Q: What does r²SCAN give for PrZn3WN5 (Ima2)?
A: The ρ is 7.44 g/cm^3 and the energy relative to competing phases is 13 meV per atom.

Task: estimate the r²SCAN result for Co2VSi (Fm-3m, cubic).
Answer: maximum on-site magnetic moment 1.20 μ_B, spontaneous magnetization 0.78 T, absolute value of the spin polarization at EF 100 % and FM stabilisation energy against the most favourable competing order 100 meV per magnetic atom